When a Si-site vacancy in ruthenium monosilicide in Pm-3m, cubic is calculated with PBEsol + defect scattering theory (remark: not checked against measurements; may not be converged with the cell's size), the residual resistivity in the dilute limit is 8.36 μΩ cm per at.%.
When the In–vacancy pair moving on the Cu sublattice in copper in Fm-3m, cubic (path: the lowest for long-range travel) is calculated with DFT (r2SCAN), the migration barrier is 0.85 eV.
We ran rev-vdW-DF2 on SiCl2I2/NiSi2(111) (Si-terminated) (remark: this method missed its lab check on binding energies) and found that its harmonic free energy of adsorption at 10 Pa (200 °C) is 0.75 eV, its harmonic free energy of adsorption at 10 Pa (300 °C) is 1.01 eV and its harmonic free energy of adsorption at 10 Pa (400 °C) is 1.27 eV.
We ran rev-vdW-DF2 on the surface reaction CHCHCCHCH_ads → CHCHCCH_ads + CH_ads over Mo(110) (remark: this method missed its lab check) and found that its activation barrier from the adsorbed reactant is 0.56 eV.
When Br on O's site in Cu2O in Pn-3m is calculated with hybrid DFT (HSE06) (remark: this charge state isn't settled), the distance from the Br atom to its nearest neighbour, Cu (charge +1) is 2.29 Å, the displacement of the Br atom from the lattice site (charge +1) is 0.63 Å, the distance from the Br atom to its nearest neighbour, Cu (charge 0) is 2.34 Å and the displacement of the Br atom from the lattice site (charge 0) is 0.96 Å.
When a Cl atom (bonded to Mo, and to W of the surface; one of 2 alike) of intact adsorbed MoCl5 on bare W(110) slab (θ = 0.88 nm⁻²) is calculated with r²SCAN on r²SCAN+rVV10 geometries (remark: may be in another magnetic state; at best metastable, as a reacted form is lower), the Bader charge of Cl (ground state) is -0.56 e, the Bader charge of Cl (with the core hole, counting its charge) is -0.05 e and the adsorbate's gain of Bader electrons with the core hole (which overstates the charge transfer) is 0.67.
We ran r²SCAN on r²SCAN+rVV10 geometries on an N atom (bonded to C and N) of intact adsorbed 1,2,4-triazole on dried non-crystalline SiO2 with strained, surface-exposed Si and free OH at an areal density of 1.4 nm⁻² (θ = 0.69 nm⁻²) (remark: one small patch, and a learned potential made the glass; the surface is metastable, as it has a lower form) and found that its Bader charge of N (ground state) is -0.69 e.
When the reaction Si-CH3 + H2 → Si-H + CH4 of one molecule with one Si-CH3 bond in hydrogenated amorphous silicon-carbon alloy (a-SiC:H) with 42 at.% H (model composition Si40C44H60) (single typical site, bond length 1.86 Å, first shell of target Si: 4 C, of leaving C: 3 H and 1 Si, angles to the bond at C: 107°, 113°, 114°) is calculated with r²SCAN+rVV10 (remark: this method missed its lab check on reaction energies; the glass is a bond-switching model), the free energy of reaction (each gas at 1 bar, with the by-product removed to the gas, 25 °C) is -0.16 eV, the free energy of reaction (each gas at 1 bar, with the by-product removed to the gas, 400 °C) is -0.22 eV and the free energy of reaction (each gas at 1 bar, with the by-product removed to the gas, 900 °C) is -0.23 eV.
We ran transition-state theory on rev-vdW-DF2 on an isolated silver adatom on the clean (0001) face of alpha-phase Al2O3 (remark: the same calculation in r2SCAN+rVV10 missed its lab check on barriers; the prefactor is assumed, and may be tenfold off; only a scale, as the barrier is under 3 kT) and found that its rate per path of hopping in the easiest direction (250 °C) is 1.2e+12 s⁻¹ and its rate per path of hopping in the easiest direction (400 °C) is 2.5e+12 s⁻¹.
When an O vacancy in an W(110)-electrode stack of amorphous Al2O3 holding 6.2 more O per nm² (1.4 Å from the terminating plane of the electrode at interface 2, local bonding 1 Al + 3 W, density per area 8.8×10¹³ cm⁻²) is calculated with DFT-PBEsol (remark: one site in one model; not checked against measurements), the formation energy at the electrode's Fermi level (against O2 molecules) is 4.09 eV, the scavenging energy to move this site's O into the electrode (negative if favourable) (between the electrode's inner atoms) is 4.25 eV and the energy to move this site's O to the nearer interface (negative if favourable) is 0.10 eV.
When an In atom (bonded to 5 O; to 6 O without the defect; 2.47 Å from the defect) at an O vacancy (charge +2; the missing O was bonded to 1 In and 2 Ga; nearest metals Ga at 2.2 Å, In at 2.5 Å, Ga at 2.7 Å, Ga at 3.2 Å and In at 3.7 Å) in a-InGaZnO4 obtained at a quenching rate of 3 K ps⁻¹ is calculated with LAK on r²SCAN geometries (remark: such values missed their lab check, which had only other elements; a learned potential made the glass; includes a lasting rearrangement of the glass), the quadrupole coupling C_Q of ¹¹⁵In is 186 MHz.
We ran DFT (r2SCAN) on Ni on Ga's site in beta-Ga2O3 in C2/m (on the Ga site with 6 O neighbours at a mean 2.00 Å, net spin 0 μB at charge +1 and 1 μB at charge 0) (remark: such barriers missed their lab check, and real ones can be far lower) and found that its Marcus capture barrier (electron capture at charge +1) is 0.56 eV.